Compound, Symmetry, Functional, Result
Ca5Sn2As6, Pbam, r2SCAN+rVV10 and r2SCAN, Fröhlich α (electrons) 0.362; polaron binding energy for electrons 9.3 meV; electron polaron effective mass 0.17 mₑ; valence-band Fröhlich constant 0.557; stabilisation energy of the hole polaron 14 meV; polaronic hole mass 0.38 mₑ
YSiF7, P21, r2SCAN, 1D u_rms(Y) at 298 K 0.069 angstrom; 1D u_rms(Si) at 298 K 0.069 angstrom; 1D u_rms(F) at 298 K 0.109 angstrom